| Compound | System | Theory | Remark | Result |
|---|---|---|---|---|
| Cu (111), bare | reaction Ru(tmm)(CO)3 → Ru(CO)3* + tmm* (Ru(tmm)(CO)3 = tricarbonyl(trimethylenemethane)ruthenium) at a full inhibitor layer of 1,3-diisopropylimidazol-2-ylidene (bound by IiPr → IiPr*; 1.3 per nm²), lateral cell area 1.48 nm², under 10 Pa of gas | transition-state theory on r2SCAN+rVV10 | not checked against measurements; from a constrained structure, not a true saddle; the top may be a constrained point on the way into the layer; with estimated vibrations | kB T² d ln k/dT for the reaction from the adsorbed state at 250 °C 1.17 eV; log10 of the first-order pre-exponential factor for reaction of the adsorbed species in s⁻¹ at 250 °C 12.1; base-10 logarithm of the unimolecular rate constant from the adsorbed state in s⁻¹ at 250 °C 0.8; log10(k_−1/s⁻¹) for the reverse step at 250 °C -2.7; log10 of the reactive uptake coefficient at 250 °C -13.2 |
| a-SiO2 (4.1 OH/nm²) | reaction O-H* + Ru(tmm)(CO)3 → O-Ru(CO)3(tmm·H)* (Ru(tmm)(CO)3 = tricarbonyl(trimethylenemethane)ruthenium) at a full inhibitor layer of 1,3-diisopropylimidazol-2-ylidene (bound by IiPr + H* → C9H17N2*; 0.7 per nm²), lateral cell area 1.45 nm², under 10 Pa of gas | transition-state theory on ωB97M-V//r2SCAN+rVV10 | not checked against measurements; one patch of a glass that a learned potential made; the slab has a lower form; with estimated vibrations | kB T² d ln k/dT for the reaction from the adsorbed state at 250 °C 1.19 eV; base-10 logarithm of the unimolecular rate constant from the adsorbed state in s⁻¹ at 250 °C 1.2; log10(k_−1/s⁻¹) for the reverse step at 250 °C 0.1; log10 of the site-normalized forward reaction rate in s⁻¹ at 250 °C, treating the reaction as irreversible -6.4 |
| bare TiN(100) | reaction [C6H4N3]* + Mo(CO)6 → [C6H4N3]Mo(CO)5* + CO at a full inhibitor layer of benzotriazole (bound by benzotriazole → C6H4N3* + ½ H2; 5.0 per nm²), 1.78 nm² cell, gas at 10 Pa | transition-state theory on r2SCAN+rVV10 | not checked against measurements; from a constrained structure, not a true saddle; with estimated vibrations | kB T² d ln k/dT for the reaction from the adsorbed state at 250 °C 6.35 eV; log10 of the first-order pre-exponential factor for reaction of the adsorbed species in s⁻¹ at 250 °C 10.6; base-10 logarithm of the unimolecular rate constant from the adsorbed state in s⁻¹ at 250 °C -50.6; log10 of the reactive uptake coefficient at 250 °C -64.3 |
| H/Si0.5Ge0.5(100)-(2×1) (two H per dimer, one on each atom) | reaction Ru(dmbd)(CO)3 → Ru(dmbd)(CO)2* + CO (Ru(dmbd)(CO)3 = tricarbonyl(2,3-dimethylbutadiene)ruthenium), lateral cell area 1.22 nm², under 10 Pa of gas | transition-state theory on optB88-vdW//r2SCAN+rVV10 | r2SCAN+rVV10 missed its lab check on sticking probabilities; one random arrangement of the alloy; with estimated vibrations | kB T² d ln k/dT for the reaction from the adsorbed state at 250 °C 1.49 eV; base-10 logarithm of the unimolecular rate constant from the adsorbed state in s⁻¹ at 250 °C -0.7; log10(k_−1/s⁻¹) for the reverse step at 250 °C 5.7; log10 of the reactive uptake coefficient at 250 °C -12.5 |
| Pt (111), bare | reaction Hf(MeCp)2Me(OMe) → Hf(MeCp)2(OMe)* + Me* (Hf(MeCp)2Me(OMe) = methoxo(methyl)bis(methylcyclopentadienyl)hafnium), lateral cell area 1.07 nm², under 10 Pa of gas | transition-state theory on optB88-vdW//r2SCAN+rVV10 | r2SCAN+rVV10 missed its lab check on sticking probabilities; a higher saddle may lie on the way; an approximate top, which may be no true saddle; its electronic state is in doubt; the saddle may be that of another motion; with estimated vibrations | kB T² d ln k/dT for the reaction from the adsorbed state at 250 °C 0.25 eV; base-10 logarithm of the unimolecular rate constant from the adsorbed state in s⁻¹ at 250 °C 10.6; log10(k_−1/s⁻¹) for the reverse step at 250 °C -1.8; log10 of the reactive uptake coefficient at 250 °C 0.0 |
| Ge(100) (2×1) reconstructed surface with every dimer atom capped by one H | reaction Ge-H* + MoOCl4 → Ge-Cl* + MoHOCl3, lateral cell area 1.28 nm², under 10 Pa of gas | transition-state theory on optB88-vdW//r2SCAN+rVV10 | r2SCAN+rVV10 missed its lab check on sticking probabilities; an electron probably moves on adsorption | kB T² d ln k/dT for the reaction from the adsorbed state at 250 °C 0.79 eV; base-10 logarithm of the unimolecular rate constant from the adsorbed state in s⁻¹ at 250 °C 4.5 |
| a-HfO2 (6.7 OH/nm²) | reaction O-H* + InCp → O-In* + CpH (InCp = (cyclopentadienyl)indium), lateral cell area 1.19 nm², under 10 Pa of gas | transition-state theory on r2SCAN+rVV10 | this method missed its lab check on sticking probabilities; one patch of a glass that a learned potential made | kB T² d ln k/dT for the reaction from the adsorbed state at 250 °C 0.62 eV; log10 of the first-order pre-exponential factor for reaction of the adsorbed species in s⁻¹ at 250 °C 11.9; base-10 logarithm of the unimolecular rate constant from the adsorbed state in s⁻¹ at 250 °C 6.0; log10(k_−1/s⁻¹) for the reverse step at 250 °C 8.1; log10 of the reactive uptake coefficient at 250 °C -2.7 |
| bare Ru(0001) | reaction Ru(tmm)(CO)3 → Ru(tmm)(CO)2* + CO* (Ru(tmm)(CO)3 = tricarbonyl(trimethylenemethane)ruthenium) at a full inhibitor layer of (dimethylamino)trimethylsilane (bound by SiMe3(NMe2) → SiC5H14N* + ½ H2; 1.9 per nm²), 1.57 nm² cell, gas at 10 Pa | transition-state theory on optB88-vdW//r2SCAN+rVV10 | not checked against measurements; from a constrained structure, not a true saddle; the inhibitors move aside, over an unknown barrier; the inhibitors turn to a higher form, which may not be needed; the top may be a constrained point on the way into the layer; with estimated vibrations | kB T² d ln k/dT for the reaction from the adsorbed state at 250 °C 1.17 eV; base-10 logarithm of the unimolecular rate constant from the adsorbed state in s⁻¹ at 250 °C 0.8 |